{"formula": "H-covered Si(001)-2×1 with unrebonded SB steps", "case": "reaction GeH2(g) + H* → GeH3* (insertion in a surface bond) at a surface Si atom at a step's edge, 4.73 nm² cell", "xc": "ωB97M-V//r2SCAN+rVV10", "remark": "not checked against measurements", "adsorption energy before reaction, E(adsorbed) − E(separated) [eV]": -0.76, "reaction energy relative to the separated reactants [eV]": -1.89}
{"formula": "α-cristobalite SiO2(101) slab terminated by 4.9 single Si–OH groups per nm² of surface", "case": "etch step (*O)2SiF2 + CHF3(g) → (*O)SiF3 + *OCHF2 (CHF3 breaking the Si-O back bond; once the site has reacted with 1 HF), 1.63 nm² cell", "xc": "RPBE//r2SCAN+rVV10", "remark": "not checked against measurements", "E_ads = E(surface + reactant) − E(surface) − E(reactant) [eV]": 0.17, "reaction energy from separated reactants to product [eV]": 0.81, "net energy change from non-interacting reactants to product at the preferred site among those tested [eV]": 0.53}
{"formula": "Ge(100)-(2×1) passivated with one H per dimer atom (two per dimer)", "case": "etch step (*Ge)2(*GeH)GeH + N2O(g) → (*Ge)(*GeH)GeH-O-*Ge + N2(g) (N2O inserting O into the Ge-Ge back bond), 1.28 nm² cell", "xc": "rev-vdW-DF2//r2SCAN+rVV10", "remark": "not checked against measurements", "E_ads of the reactant prior to reaction (more negative = stronger binding) [eV]": -0.15}
{"formula": "Si(001)-(2×1) with spectator H adatoms and a single C atom in the closest equivalent top-layer site without a direct bond to the reaction site", "case": "reaction SiH2Cl2(g) → SiH2Cl* + Cl* (dissociative adsorption) at the two atoms of one dimer (bare Si and bare Si), 2.36 nm² cell", "xc": "HSE06-D3(BJ)//r2SCAN+rVV10 with a CCSD(T) cluster correction", "remark": "not checked against measurements", "adsorption energy before reaction, E(adsorbed) − E(separated) [eV]": -0.50, "reaction energy relative to the separated reactants [eV]": -2.38}
{"formula": "clean Si(001)-2×1, with its top two layers of Ge", "case": "reaction Si2H6(g) → Si2H5* + H* (dissociative adsorption) at the two atoms of one dimer (bare Ge and bare Ge), 2.36 nm² cell", "xc": "r2SCAN+rVV10", "remark": "not checked against measurements", "adsorption energy before reaction, E(adsorbed) − E(separated) [eV]": -0.56, "reaction energy relative to the separated reactants [eV]": -1.78}
{"formula": "hydroxylated monoclinic HfO2(-111) with 2.3 terminal and 2.3 bridging OH/nm²", "case": "reaction O-H* + SiMe3(NMe2) → O-SiMe3* + HNMe2 (first ligand exchange), 1.31 nm² cell", "xc": "ωB97M-V//r2SCAN+rVV10", "remark": "not checked against measurements", "adsorption energy before reaction, E(adsorbed) − E(separated) [eV]": -1.33}
{"formula": "β-Si3N4(0001) surface with 6.0 NH2/nm² and 6.0 NH/nm²", "case": "reaction N-SiH3* + NH2 → N-SiH2* + NH3 (hydrogen abstraction by a radical; following N-H* + SiH3(NiPr2) → N-SiH3* + HNiPr2; the grafted Si is bonded to one NH of the surface), 1.50 nm² cell", "xc": "r2SCAN+rVV10", "remark": "not checked against measurements; no other adsorption site was searched", "E(pre-reaction complex) − E(surface) − E(gas-phase reactant) [eV]": -0.16}